First-principles data

PBEsol run on Ag3In2Sn2 (space group C2/m) finished: density of states within about 0.2 eV of the Fermi level = 0.323 states/eV per atom, shear modulus (Hill average) = 10.12 GPa, Young's modulus (Hill average) = 28.81 GPa, Poisson's ratio (Hill average) = 0.424, longitudinal speed of sound in a polycrystal = 3.024 km/s, transverse speed of sound in a polycrystal = 1.099 km/s